DFT results

[r2SCAN+rVV10] monoclinic Hf0.5Zr0.5O2, space group P21/c, with Ge substituted on 6.25% of the cation sublattice, clamped to the polar phase's (111) plane at 0% biaxial strain, in its own lowest orientation, one quasi-random Hf15Zr15Ge2O64 cell (remark: the monoclinic phase is strongly distorted): mean Born dynamical charge of Ge = 4.43 e, mean Born dynamical charge of Hf = 5.21 e, mean Born dynamical charge of Zr = 5.31 e, mean Born dynamical charge of O = -2.60 e
[r2SCAN+rVV10] ZrO2 in the tetragonal P42/nmc phase with 6.25% germanium substitution on the cation sublattice, clamped to the polar phase's (111) plane at -1% biaxial strain, in its own lowest orientation, one quasi-random Zr30Ge2O64 cell: mean Born dynamical charge of Ge = 3.94 e, mean Born dynamical charge of Zr = 5.41 e, mean Born dynamical charge of O = -2.66 e